Computed values

Formula & Symmetry & Case & Method & Remark & Result \\
\hline
HfSiO4/Si(001) & - & O atom (bonded to 3 Hf at 2.05 to 2.22 Å; 7.6 Å into the amorphous HfSiO4 from the interface) in a stack & PBEsol ΔSCF on HSE06 geometries & atoms' shifts narrowly missed their lab check; one small model of the interface & EB − ⟨EB⟩ for O 1s (average taken inside the amorphous HfSiO4) -0.50 eV; ΔEB(O 1s, initial state) relative to the amorphous HfSiO4 interior mean 0.14 eV; final-state (relaxation) component of the O 1s chemical shift referenced to the mean peak position inside the amorphous HfSiO4 -0.64 eV \\
layer of SiO2 on top of Si3N4 & - & O atom (bonded to 2 Si at 1.67 to 1.68 Å and 1 Na at 2.56 Å; bonded to the added Na; 4.1 Å into the amorphous SiO2 from the interface) at interstitial Na (charge +1; 2.9 Å into the amorphous SiO2 from the interface) in a stack & PBEsol ΔSCF on HSE06 geometries & atoms' shifts narrowly missed their lab check; one small model of the interface & XPS binding-energy shift of O 1s from the same atom's defect-free value 0.99 eV; O 1s binding-energy shift excluding final-state screening, vs. the same atom with no defect 1.10 eV; O 1s chemical shift due to final-state effects, relative to the same atom in the defect-free system -0.11 eV \\
relaxed-Si0.5Ge0.5(001)/SiO2 heterostructure & - & O atom (bonded to 2 Si at 1.62 to 1.64 Å with an angle of 148°; 0.4 Å into the Si0.5Ge0.5 from the interface) in a stack & HSE06 ΔSCF & atoms' shifts narrowly missed their lab check; one small model of the interface; the alloy is an ordered stand-in; includes this model's interface dipole & EB − ⟨EB⟩ for O 1s (average taken inside the amorphous SiO2) -1.43 eV \\
amorphous In-Ga-Zn oxide (In:Ga:Zn = 2:1:2) & - & O atom (of a hydroxyl; neighbours Zn at 1.94 Å (which has 4 O), In at 2.06 Å (5 O); H at 0.979 Å; 0.98 Å from the defect) at interstitial H (charge +1; as a hydroxyl; nearest metals Zn at 2.5 Å, Zn at 2.5 Å, Zn at 2.5 Å, In at 2.6 Å and In at 2.7 Å) & r²SCAN ΔSCF & a learned potential made the glass; the structure isn't a minimum in HSE06; without the cell's charged background, about 0.2 eV higher per unit of positive charge & XPS chemical shift ΔEb of the O 1s level relative to its mean in the defect-free film 0.78 eV \\
Si4O5N2 on Si(001) & - & added O atom (bonded to 2 Si at 1.61 to 1.64 Å with an angle of 147°; 0.9 Å into the Si from the interface) at interstitial O (charge 0; 0.9 Å into the Si from the interface) in a stack & PBEsol ΔSCF on HSE06 geometries & atoms' shifts narrowly missed their lab check; one small model of the interface; includes this model's interface dipole & O 1s core-electron binding energy shift (ΔCEBE), zeroed at the interior average of the amorphous Si4O5N2 film without the defect -1.08 eV; initial-state term of the O 1s XPS chemical shift, measured from the mean peak position within the amorphous Si4O5N2 layer of the model without the defect -0.10 eV; O 1s binding energy shift arising from final-state effects, relative to the average line inside the amorphous Si4O5N2 in the absence of the defect -0.98 eV \\
ZrO2 on Al2O3 (both amorphous) & - & O atom (bonded to 4 Zr at 2.02 to 2.82 Å; 5.7 Å into the amorphous ZrO2 from the interface) in a stack & PBEsol ΔSCF on HSE06 geometries & atoms' shifts narrowly missed their lab check; one small model of the interface & EB − ⟨EB⟩ for O 1s (average taken inside the amorphous ZrO2) -0.24 eV; ΔEB(O 1s, initial state) relative to the amorphous ZrO2 interior mean -0.23 eV; final-state (relaxation) component of the O 1s chemical shift referenced to the mean peak position inside the amorphous ZrO2 -0.01 eV \\
HfZrO4 & Pc, monoclinic & complex of H at an interstitial site and Y substituting for Zr, polar orthorhombic phase, Hf and Zr in alternate (001) planes, charge 0, atom: O with 1 Hf at 2.06 Å, 1 Zr at 2.08 Å and 1 Y at 2.15 Å, 2.1 Å from the defect & r²SCAN ΔSCF & such values missed their lab check & ΔEB(O 1s) relative to the same site in the perfect lattice -0.29 eV; O 1s core-level binding energy shift relative to the average over O sites in the perfect crystal -0.51 eV; O 1s BE shift due to initial-state effects, relative to the same lattice site in the pristine bulk -0.38 eV; final-state relaxation contribution to the O 1s BE shift from the perfect-lattice value at the same site 0.09 eV \\
bare Cu(111) surface & - & O atom (bonded to C; one of 2 alike) of intact adsorbed CoCp(CO)2, 1.14 nm⁻² coverage & PBEsol ΔSCF on r²SCAN+rVV10 geometries & not checked against measurements & core-level O 1s binding-energy shift (relative to O bonded to C in gaseous CoCp(CO)2, after adding the adsorbate-free surface's work function) -2.40 eV \\
amorphous HfO2 on amorphous In3GaZn2O8 & - & O atom (bonded to 2 Zn at 1.90 to 2.15 Å, 1 Ga at 2.04 Å and 1 In at 2.07 Å; 6.4 Å into the amorphous In3GaZn2O8 from the interface) in a stack & r²SCAN ΔSCF on HSE06 geometries & atoms' shifts narrowly missed their lab check; one small model of the interface & EB − ⟨EB⟩ for O 1s (average taken inside the amorphous In3GaZn2O8) -0.37 eV \\
amorphous InGaZnO4 & - & O atom (neighbours Zn at 1.97 Å (which has 4 O), Ga at 1.99 Å (5 O), In at 2.13 Å (5 O), Zn at 2.16 Å (5 O)), defect-free, melt-quenched sample 2 & r²SCAN ΔSCF & not checked against measurements; a learned potential made the glass & XPS chemical shift ΔEb of the O 1s level relative to its mean in the defect-free film -0.09 eV \\
beta-Ga2O3 & C2/m & interstitial O, charge 0, on the O site with 3 Ga at 1.84 to 1.94 Å, atom: O with 3 Ga at 1.84 to 1.92 Å, 2.5 Å from the defect & r²SCAN ΔSCF & such values missed their lab check & ΔEB(O 1s) relative to the same site in the perfect lattice -0.26 eV; O 1s core-level binding energy shift relative to the average over O sites in the perfect crystal -0.48 eV; O 1s BE shift due to initial-state effects, relative to the same lattice site in the pristine bulk -0.30 eV; final-state relaxation contribution to the O 1s BE shift from the perfect-lattice value at the same site 0.04 eV \\
ZrO2 on SiO2 (both amorphous) & - & O atom (bonded to 4 Zr at 2.14 to 2.34 Å; 2.2 Å into the amorphous ZrO2 from the interface) in a stack & HSE06 ΔSCF & atoms' shifts narrowly missed their lab check; one small model of the interface & EB − ⟨EB⟩ for O 1s (average taken inside the amorphous ZrO2) -0.05 eV \\